Calculated properties

| crystal | system | functional | remark | result |
|---|---|---|---|---|
| polar Pca2₁ phase of Hf0.75Zr0.25O2 with 6.25 cat.% Sr and compensating vacancies on 3.12% of O sites | stress-free, single Hf23Zr7Sr2O62 special quasirandom structure, lowest-barrier path found without constraints for polarization reversal in 32 formula units | r2SCAN+rVV10 | not checked against measurements | switching barrier 21.9 meV per formula unit |
| polar Pca2₁ phase of ZrO2 with 6.25 cat.% La and compensating vacancies on 1.56% of O sites | (111) epitaxial film, biaxial strain of +1%, alloy modelled by one Zr30La2O63 SQS, spatially uniform switching via a tetragonal structure | r2SCAN+rVV10 | not checked against measurements; the tetragonal structure is distorted | switching barrier 43.1 meV per formula unit; energy of the reversed state relative to the start, with the dopants left in place 37.0 meV per formula unit; spontaneous polarization (half the charge switched along c) 43.7 μC/cm²; spontaneous polarization (normal to the film) 25.1 μC/cm² |
| (B, Y)-codoped w-AlN with B on 8.33% and Y on 8.33% of cation sites | zero stress, one Al40B4Y4N48 SQS supercell, coherent switching path through the planar layered-hexagonal structure | HSE06 on r2SCAN+rVV10 geometries | not checked against measurements | switching barrier 270.9 meV per formula unit |
| polar orthorhombic ZrO2 (space group 29) with a cation-site Ce fraction of 6.25% | (111) epitaxial film, biaxial strain of +1%, alloy modelled by one Zr30Ce2O64 SQS, spatially uniform switching via a tetragonal structure | LDA | not checked against measurements | switching barrier 24.2 meV per formula unit; energy of the reversed state relative to the start, with the dopants left in place -0.1 meV per formula unit; spontaneous polarization (half the charge switched along c) 50.8 μC/cm² |